Crystal & Case & Functional & Remark & Intrinsic coercive field for forward switching, from the steepest slope of the energy path [MV/cm] & Theoretical intrinsic coercivity from the steepest slope of the polarization-reversal path, backward [MV/cm] \\
\hline
polar Pca2₁ phase of Hf$_{0.5}$Zr$_{0.5}$O$_2$ with 6.25 cat.% Zn and 6.25 cat.% W & unstressed, a single quasi-random Hf$_{14}$Zr$_{14}$Zn$_2$W$_2$O$_{64}$ supercell, uniform P reversal in which polar and spacer layers trade places & DFT-PBEsol & the same calculation in r2SCAN+rVV10 missed its lab check; another path to the same state is lower; real films switch at far lower fields & 12.9 & 11.4 \\
polar o-HfO$_2$ with 6.25% of the cations replaced by Sr and 3.12% of the O sites left vacant as compensation & (111)-oriented film at -2% epitaxial strain, biaxial, one Hf$_{30}$Sr$_2$O$_{62}$ special quasirandom structure, uniform switching through the Pbcm phase, oxygen ions passing through the cation planes & DFT (LDA) & the same calculation in r2SCAN+rVV10 missed its lab check; real films switch at far lower fields & 16.5 & 19.4 \\
polar o-ZrO$_2$ with 12.5% of the cations replaced by Sc and 3.12% of the O sites left vacant as compensation & film orientation (111), biaxial strain 0%, one Zr$_{28}$Sc$_4$O$_{62}$ SQS, switching path: uniform, polar ↔ spacer layer swap & DFT (r2SCAN) & the same calculation in r2SCAN+rVV10 missed its lab check; the polar phase is strongly distorted; real films switch at far lower fields & 6.3 & 2.6 \\
polar orthorhombic (Pca21) Hf0.5Zr0.5O2 with Si on 3.12% of the cation sites and Ce on 3.12% of the cation sites & stress-free, one quasi-random Hf15Zr15SiCeO64 cell, uniform polarization reversal with oxygen crossing the cation planes, through Pbcm & r2SCAN+rVV10 & this method missed its lab check; real films switch at far lower fields & 24.8 & 18.7 \\
GaN (wurtzite), Be content 4.17% and Hf content 4.17% of cation sites & fully relaxed, one Ga$_{44}$Be$_2$Hf$_2$N$_{48}$ SQS, uniform switching through the layered hexagonal (P6_3/mmc) structure & DFT (LDA) & the same calculation in r2SCAN+rVV10 missed its lab check; real films switch at far lower fields & 35.4 & 34.5 \\
AlN (wurtzite), Be content 16.7% and Ge content 16.7% of cation sites & fully relaxed, one Al$_{32}$Be$_8$Ge$_8$N$_{48}$ SQS, uniform switching through the layered hexagonal (P6_3/mmc) structure & r2SCAN+rVV10 & this method missed its lab check; real films switch at far lower fields & 34.8 & 34.8 \\
polar orthorhombic (Pca21) ZrO2 with Lu on 6.25% of the cation sites and compensating vacancies on 1.56% of the O sites & (001) film at 0% biaxial strain, one quasi-random Zr30Lu2O63 cell, uniform polarization reversal through the tetragonal structure & DFT (r2SCAN) & the same calculation in r2SCAN+rVV10 missed its lab check; real films switch at far lower fields & 8.0 & 6.5 \\
polar orthorhombic (Pca21) ZrO2 with Ce on 6.25% of the cation sites & (111) film at +1% biaxial strain, one quasi-random Zr30Ce2O64 cell, uniform polarization reversal through the tetragonal structure & DFT (r2SCAN) & the same calculation in r2SCAN+rVV10 missed its lab check; real films switch at far lower fields & 8.2 & 7.7 \\